Calculated properties

Q: What does PBEsol on HSE06 geometries give for a Nb_Hf-F_i pair in monoclinic hafnium dioxide (charge -1, spin 1/2, about C1 symmetry, nucleus: O with 3 Hf at 2.16 to 2.28 Å and 1 Nb at 2.18 Å, 2.18 Å from the atom with the most spin)?
A: The ¹⁷O isotropic hyperfine coupling constant is 1.73 MHz, the ¹⁷O anisotropic hfi parameter (A∥ − a)/2 is -4.38 MHz, the ¹⁷O quadrupole coupling constant is -0.93 MHz and the integrated spin magnetization in the atom's Voronoi volume is 0.040 electrons.

Task: estimate the PBEsol on HSE06 geometries result for a Ge_Ga-Ti_Ga pair in monoclinic gallia (charge +1, spin 1/2, on the Ga site with 4 O at a mean 1.84 Å and the Ga site with 6 O at a mean 2.00 Å, about C1 symmetry, nucleus: O with 2 Ga at 1.82 to 1.94 Å and 1 Ti at 2.00 Å, 2.0 Å from the atom with the most spin).
Answer: ¹⁷O isotropic hyperfine coupling constant 1.48 MHz, ¹⁷O anisotropic hfi parameter (A∥ − a)/2 -1.89 MHz, ¹⁷O quadrupole coupling constant -3.78 MHz and integrated spin magnetization in the atom's Voronoi volume 0.015 electrons

Q: What does DD-PBE0 on HSE06 geometries give for Na on Al's site in alpha-Al2O3 [R-3c] (charge 0, spin 1, about C1 symmetry, nucleus: O with 3 Al at 1.87 to 1.96 Å and 1 Na at 2.11 Å, with the most spin, mean of 2 alike)?
A: The ¹⁷O isotropic hyperfine coupling constant is -27.9 MHz, the ¹⁷O anisotropic hfi parameter (A∥ − a)/2 is -53.9 MHz, the ¹⁷O quadrupole coupling constant is -11.3 MHz and the integrated spin magnetization in the atom's Voronoi volume is 0.663 electrons.

Task: estimate the HSE06 result for Ca on Zr's site next to Ta on Zr's site in monoclinic ZrO2 [P21/c] (charge 0, spin 1/2, about C1 symmetry, nucleus: O with 2 Zr at 2.01 Å and 1 Ca at 2.31 Å, 2.89 Å from the atom with the most spin) (remark: this charge is never the stable one).
Answer: ¹⁷O isotropic hyperfine coupling constant -3.11 MHz, ¹⁷O anisotropic hfi parameter (A∥ − a)/2 -3.81 MHz, ¹⁷O quadrupole coupling constant 1.33 MHz, η 0.16, integrated spin magnetization in the atom's Voronoi volume 0.020 electrons and s-orbital spin population in the atom's PAW sphere 0.001 electrons

Task: estimate the PBEsol on HSE06 geometries result for an Al_Zr-N_O pair in hafnium zirconate [Pc, No. 7] (polar orthorhombic phase, Hf and Zr in alternate (001) planes, charge +3, spin 1/2, on the O site with 1 Hf and 2 Zr at a mean 2.11 Å, about C1 symmetry, nucleus: O with 1 Al at 1.90 Å, 1 Zr at 2.16 Å and 2 Hf at 2.22 to 2.27 Å, 2.59 Å from the atom with the most spin).
Answer: ¹⁷O isotropic hyperfine coupling constant -0.13 MHz, ¹⁷O anisotropic hfi parameter (A∥ − a)/2 -2.23 MHz, ¹⁷O quadrupole coupling constant -1.94 MHz and integrated spin magnetization in the atom's Voronoi volume 0.013 electrons